Computed values

* monoclinic ZrO2 (space group P21/c), defect pair of a substitutional tantalum impurity at the zirconium site and interstitial oxygen (Ta_Zr–O_i): PBE0 (remark: Ta_Zr–O_i(+1) is lower with its parts further apart) (2+/1+) CTL above the VBM 1.38 eV, (1+/1-) CTL above the VBM 2.53 eV